polar orthorhombic (Pca21) Hf0.5Zr0.5O2 with Y on 6.25% of the cation sites, Ce on 3.12% of the cation sites and compensating vacancies on 1.56% of the O sites, stress-free, one quasi-random Zr15Hf14Y2CeO63 cell, single domain, axis 1 the long one and 3 along the polarization as counted from fluorite by r²SCAN (remark: not checked against measurements) => piezoelectric strain constant d33 -1.7 pm/V, piezoelectric strain constant d31 -2.6 pm/V, piezoelectric strain constant d32 -2.6 pm/V, piezoelectric strain constant d15 -2.5 pm/V, piezoelectric strain constant d24 7.9 pm/V, thin-film piezoelectric coefficient d33,f along c, substrate-clamped -3.29 pm/V
wurtzite AlN with Zn on 4.17% of the cation sites and Ti on 4.17% of the cation sites, stress-free, one quasi-random Al44Zn2Ti2N48 cell, single domain by GGA-PBEsol (remark: the same calculation in r2SCAN+rVV10 missed its lab check) => piezoelectric strain constant d33 6.7 pm/V, piezoelectric strain constant d31 -2.7 pm/V, piezoelectric strain constant d15 -3.0 pm/V, thin-film piezoelectric coefficient d33,f along c, substrate-clamped 4.89 pm/V
Si-substituted Pca2₁ HfO2, 3.12% of cation sites, mechanically free, single Hf31SiO64 SQS, monodomain, long axis as 1, polarization as 3, sign of P taken from the fluorite reference by HSE (remark: not checked against measurements) => piezoelectric strain constant d33 -2.1 pm/V, piezoelectric strain constant d31 -6.5 pm/V, piezoelectric strain constant d32 -1.1 pm/V, piezoelectric strain constant d15 -7.8 pm/V, piezoelectric strain constant d24 7.9 pm/V, thin-film piezoelectric coefficient d33,f along c, substrate-clamped -3.79 pm/V
polar orthorhombic (Pca21) ZrO2 with Gd on 6.25% of the cation sites and Ta on 6.25% of the cation sites, stress-free, one quasi-random Zr28Gd2Ta2O64 cell, single domain, axis 1 the long one and 3 along the polarization as counted from fluorite by DFT-LDA (remark: not checked against measurements) => piezoelectric strain constant d33 -3.9 pm/V, piezoelectric strain constant d31 -0.8 pm/V, piezoelectric strain constant d32 -2.7 pm/V, piezoelectric strain constant d15 -1.8 pm/V, piezoelectric strain constant d24 9.7 pm/V, thin-film piezoelectric coefficient d33,f along c, substrate-clamped -5.14 pm/V